Computed values

ScBi2SbS6 (P1) was studied in r2SCAN meta-GGA (remark: doubtful), where its reciprocal of the direction-averaged inverse hole effective mass equals 1.018 m_0.
tetragonal MgAl2GeN4 (I-42m, #121) was studied in r2SCAN meta-GGA (remark: doubtful), where its reciprocal of the direction-averaged inverse hole effective mass equals 0.739 m_0.
orthorhombic GaAl3P3Sb (Pmm2, #25) was studied in optB88-vdW (remark: doubtful), where its reciprocal of the direction-averaged inverse hole effective mass equals 0.377 m_0.
Within HSE06 hybrid DFT, orthorhombic SnSiO4 (Pnc2, #30) (remark: doubtful) is found to have a reciprocal of the direction-averaged inverse hole effective mass of 1.812 m_0.
orthorhombic BaSrPb2Sb2O (Imm2, #44) was studied in v2-sregTM, where its reciprocal of the direction-averaged inverse hole effective mass equals 0.292 m_0.
Within DFT (PBEsol), tetragonal Ca4ScGa5O13 (I-4, #82) (remark: doubtful) is found to have a reciprocal of the direction-averaged inverse hole effective mass of 3.773 m_0.
Within r2SCAN meta-GGA, YSc2In3N6 (P3m1) is found to have a reciprocal of the direction-averaged inverse hole effective mass of 0.432 m_0.
monoclinic RbAgAu2Se2 (C2/m, #12) was studied in DFT (PBEsol), where its reciprocal of the direction-averaged inverse hole effective mass equals 0.400 m_0, its G_VRH equals 7.74 GPa, its polycrystalline Young's modulus (Hill) equals 19.74 GPa, its Voigt-Reuss-Hill Poisson ratio ν_VRH equals 0.275 and its longitudinal sound velocity vl (polycrystalline) equals 1.860 km s⁻¹.
triclinic Ag2ZnGeTe2Se2 (P1, #1) was studied in vdW-DF-C09, where its reciprocal of the direction-averaged inverse hole effective mass equals 0.169 m_0.
rhombohedral Cs2AuBr (R3m, #160) was studied in SCAN+rVV10 (remark: doubtful), where its reciprocal of the direction-averaged inverse hole effective mass equals 6.801 m_0.
tetragonal Ba3Ga2O6 (I4/mmm, #139) was studied in SCAN+rVV10, where its reciprocal of the direction-averaged inverse hole effective mass equals 1.195 m_0.
hexagonal CsCuTe (P63/mmc, #194) was studied in BEEF-vdW, where its reciprocal of the direction-averaged inverse hole effective mass equals 0.172 m_0, its G_VRH equals 15.20 GPa, its polycrystalline Young's modulus (Hill) equals 37.55 GPa, its elastic stiffness coefficient c11 equals 55.67 GPa and its elastic stiffness coefficient c12 equals 19.34 GPa.
Within r²SCAN+rVV10, HfSn4Se10 (P-3m1) is found to have a reciprocal of the direction-averaged inverse hole effective mass of 0.313 m_0.
Within r2SCAN meta-GGA, monoclinic MgZnPb2Br8 (C2/m, #12) is found to have a reciprocal of the direction-averaged inverse hole effective mass of 0.880 m_0.
Within DFT (PBEsol), monoclinic Rb2MgZnSTe2 (Cm, #8) is found to have a reciprocal of the direction-averaged inverse hole effective mass of 0.521 m_0, a G_VRH of 11.51 GPa, a polycrystalline Young's modulus (Hill) of 29.21 GPa, a Voigt-Reuss-Hill Poisson ratio ν_VRH of 0.268 and a longitudinal sound velocity vl (polycrystalline) of 2.984 km s⁻¹.
rhombohedral BaMg2P2O8 (R-3, #148) was studied in r²SCAN+D4, where its reciprocal of the direction-averaged inverse hole effective mass equals 2.168 m_0.
Within r2SCAN meta-GGA, Ba2TiPdO6 (Fm-3m) (remark: doubtful) is found to have a reciprocal of the direction-averaged inverse hole effective mass of 2.929 m_0.
Within r²SCAN+rVV10, monoclinic Cd3NCl2I (Pm, #6) (remark: doubtful) is found to have a reciprocal of the direction-averaged inverse hole effective mass of 0.457 m_0.
tetragonal Sr2LaAgF8 (I4/mmm, #139) was studied in r2SCAN meta-GGA (remark: doubtful), where its reciprocal of the direction-averaged inverse hole effective mass equals 7.483 m_0.
monoclinic BaSr2CaS4 (P2/m, #10) was studied in r2SCAN meta-GGA, where its reciprocal of the direction-averaged inverse hole effective mass equals 0.572 m_0 and its ω_max(Γ) of the simulation cell equals 266.4 cm^-1.
Within HSE06 hybrid DFT, Nb4N4SO3 (P1) is found to have a reciprocal of the direction-averaged inverse hole effective mass of 1.012 m_0.
orthorhombic Li2GeSe2Te (Imm2, #44) was studied in optB88-vdW, where its reciprocal of the direction-averaged inverse hole effective mass equals 0.463 m_0.
tetragonal CuIn3P2S2 (P-4m2, #115) was studied in r2SCAN meta-GGA (remark: doubtful: the gap is so narrow that the bands may be inverted), where its reciprocal of the direction-averaged inverse hole effective mass equals 0.241 m_0.
rhombohedral Cs2ScInBr6 (R-3, #148) was studied in DFT (PBEsol) (remark: doubtful), where its reciprocal of the direction-averaged inverse hole effective mass equals 0.636 m_0.